Calculated properties

Ru substituting for Si at the coincidence interface of Si-terminated CoSi2(111) with Ru(0001), substitutional solute, most open Si site, 0.86 nm² of interface per solute atom, 7:13 commensurate surface cells, in-plane rotation 5.2°, ruthenium strained 2% and 2% by DFT (r2SCAN) (remark: not checked against measurements; an idealized interface, with no sites tried inside the Ru) → energy of the segregated solute minus that of the solute on a substitutional site in bulk CoSi2 0.29 eV
substitutional Ru on the Co sublattice at the Σ9 (221)[1-10] symmetric tilt boundary of CaF2-type CoSi2, areal solute density 1/1.27 nm⁻² by DFT-PBEsol (remark: not checked against measurements) → min E_seg vs. substitutional solute in bulk CoSi2 (E_seg < 0: segregation favored) -0.78 eV
Zn substituting for Co at the coincidence interface of Si-terminated CoSi2(111) with β-Si3N4(0001), 1 solute per 0.49 nm², 4:1 surface unit cell match, twist angle 0°, Si3N4 strain -1.2% and -1.2% by RPBE (remark: not checked against measurements; an idealized interface, with no sites tried inside the Si3N4; depends on the coverage, as the cell is narrow) → min E_seg vs. substitutional solute in bulk CoSi2 (E_seg < 0: segregation favored) -0.83 eV
Sb substituting for Si at the coincidence interface of Si-terminated CoSi2(111) with bcc Ta(110), 1 solute per 1.22 nm², 5:8 surface unit cell match, twist angle 24.7°, Ta strain 0.5% and -1.5% by DFT (r2SCAN) (remark: not checked against measurements; an idealized interface, with no sites tried inside the Ta) → min E_seg vs. substitutional solute in bulk CoSi2 (E_seg < 0: segregation favored) 0.05 eV
P incorporated on the Si sublattice at the CoSi2/3C-SiC coincidence interface (both crystals (111)-oriented and Si-terminated), 1 solute per 1.10 nm², 9:13 surface unit cell match, twist angle 13.9°, SiC strain 1.5% and 1.5% by DFT (r2SCAN) (remark: not checked against measurements; an idealized interface, with no sites tried inside the SiC) → min E_seg vs. substitutional solute in bulk CoSi2 (E_seg < 0: segregation favored) -0.69 eV